transition-state theory on HSE06-D3(BJ)//r2SCAN+rVV10 run on methylated amorphous SiO2 (a model of SiOCH), with 2.8 Si-CH3 and 1.4 OH per nm², carrying the product of O-H* + Ru(EtCp)2 → O-Ru(EtCp)* + EtCpH, H2 adsorbed, surface cell area 1.45 nm², p = 10 Pa (remark: not checked against measurements; one patch of a glass that a learned potential made; the precursor's own reaction is doubtful; the slab may have a lower form) finished: log10 of the equilibrium fractional coverage of the molecular (non-dissociated) precursor state at 250 °C, ignoring its reactions = -5.9
r2SCAN+rVV10 run on magnesium substituted for titanium at the head-to-tail 90° (101) domain boundary in tetragonal PbTiO3, q = -2, defect site (0.5, 0.5, 0.5) in the nonpolar parent cell, 89 Å² of wall per defect (remark: not checked against measurements; a lower bound) finished: pristine-wall migration barrier for the same area of wall = 0.043 eV
detailed balance with unit sticking on rev-vdW-DF2 run on CuF adsorbate on Cu(111) (remark: this method missed its lab check on binding energies) finished: log10 k_des (s⁻¹) at 200 °C = -9.3, log10 k_des (s⁻¹) at 300 °C = -5.0, log10 k_des (s⁻¹) at 400 °C = -2.0
transition-state theory on r2SCAN+rVV10 run on a-Al2O3 with a surface OH coverage of 7.2 per nm², Mo(CO)6 adsorbed on a full inhibitor layer of 2,2,6,6-tetramethyl-3,5-heptanedione (enol) (bound by Hthd + OH* → C11H19O2* + H2O; 1.8 per nm²), slab cell with a surface area of 1.11 nm² (remark: not checked against measurements; one patch of a glass that a learned potential made; the slab has a lower form; with estimated vibrations) finished: log10[k_des,mol (s⁻¹)] at 150 °C = 12.9
B2GP-PLYP-D3(BJ)//ωB97X-D3(BJ) run on gas-phase dissociative electron attachment e⁻ + AlMe(Me-amd) → Al(Me-amd) + CH3⁻, Me-amd: N,N'-dimethylacetamidinato (remark: not checked against measurements) finished: thermochemical threshold Eth(0 K) = 2.07 eV
r2SCAN on r2SCAN+rVV10 geometries run on amorphous InGaZnO4 surface at a coverage of 6.9 OH per nm², surface Ga atom (bonded to 4 O, and to N of the adsorbate; 1.0 Å below the adsorbate-free surface's top heavy atom) beside the adsorbed product of the step O-H* + Hf(NMe2)4 → O-Hf(NMe2)3* + HNMe2, at a coverage of 0.86/nm² (remark: one small patch, and a learned potential made the glass; the surface is metastable, as it has a lower form; the product may have lower forms) finished: ground-state q_Bader(Ga) = 1.87 e, Bader atomic charge q(Ga) in the core-hole final state, hole charge counted = 2.23 e
HSE06 run on oxygen vacancy with incorporated nitrogen near the interface between amorphous Al2O3 and the amorphous InGaZnO4 beneath it, within non-crystalline InGaZnO4, 2.4 Å from interface no. 1 (remark: one site in one model; a nearby site is lower; a lower state of another sort isn't counted; a lower structure may be missing; includes a wider rearrangement of the stack; its depth differs with its charge; not checked against measurements) finished: binding energy of N relative to a free N atom (positive if bound), Fermi level at the VBM of amorphous InGaZnO4 = 4.41 eV, binding energy of N relative to a free N atom (positive if bound), Fermi level at midgap of amorphous InGaZnO4 = 3.10 eV
LDA run on an SnS-type monolayer of GeSe, at -4% biaxial strain, uniform polarization reversal at fixed lattice (remark: not checked against measurements) finished: barrier to polarisation reversal = 1.73 meV per 4-atom cell